Compound & Symmetry & Case & Theory & Anharmonicity score at room temperature for classical nuclei from SCPH with an ML potential \\
\hline
ordered Bi₂Se₂.₅S₀.₅ & #12 & temperature: 300 & PET-MAD, anharmonic (SCPH), on a structure that the potential relaxed and DFT didn't & 0.36 \\